LiLuNiSn in F-43m, #216 (+2% biaxial strain in (001), no Poisson relaxation) was studied in DFT-LDA, where its lowest optical phonon at the zone centre (negative if imaginary) equals 140.2 cm⁻¹. Within optPBE-vdW, In2Ga2PAs3 in R3m, #160 (biaxial ε_∥ = +3%, (10-10) plane) is found to have a lowest optical phonon at the zone centre (negative if imaginary) of 36.97 cm⁻¹. Within rVV10, HfSeTe in P3m1, #156 (3 GPa) is found to have a lowest optical phonon at the zone centre (negative if imaginary) of 90.09 cm⁻¹. Within PET-OMat-S (machine-learned potential), LaScCu2 in P4/mmm (on the lattice of LaScZn2) is found to have a lowest optical phonon at the zone centre (negative if imaginary) of 59.75 cm⁻¹. Within hybrid DFT (HSE06), rock-salt HfN in Fm-3m, #225 (+3.6% [110]/[001] shear strain) is found to have a lowest optical phonon at the zone centre (negative if imaginary) of 504.9 cm⁻¹. Cs3SO4H in P-43m, #215 was studied in hybrid DFT (HSE06), where its lowest optical phonon at the zone centre (negative if imaginary) equals 19.83 cm⁻¹. Within DFT (PBEsol), BaAlCu2 in R3m, #160 is found to have a lowest optical phonon at the zone centre (negative if imaginary) of 52.66 cm⁻¹. Within SevenNet-l3i5 (machine-learned potential), LuScO2 in R-3m, #166 is found to have a lowest optical phonon at the zone centre (negative if imaginary) of 108.1 cm⁻¹.